Simulation summary

| crystal | space group | case | method | remark | Seebeck coefficient at 600 K (doping 1e+18 per cm³) [μV/K] | Seebeck coefficient at 600 K (doping 1e+19 per cm³) [μV/K] | Seebeck coefficient at 600 K (doping 1e+20 per cm³) [μV/K] | Seebeck coefficient at 600 K (doping 1e+21 per cm³) [μV/K] |
|---|---|---|---|---|---|---|---|---|
| PtGeSe3 | C2/m | holes | r2SCAN+SOC | The undoped crystal's own electrons and holes change the coefficient by 10 μV/K or more up to 10¹⁸ per cm³ at 900 K, and the second set's often at heavier doping and lower temperature too. Those values hang on the gap, and on giving electrons and holes the same relaxation time. r2SCAN usually makes a gap too narrow. HSE06 gives these bands a gap of 1.34 eV | 573 | 376 | 187 | 49 |
| CeTi2O6 | C2/c | CB electrons | HSE06+SOC | The electrons are so heavy that they may hop rather than move in bands, which the calculation assumes | -943 | -745 | -547 | -348 |
| InS | I4/mmm | CB electrons | HSE06+SOC | - | -540 | -365 | -181 | -52 |
| antiperovskite Li3OBr | - | free holes | HSE06+SOC | - | 792 | 593 | 397 | 214 |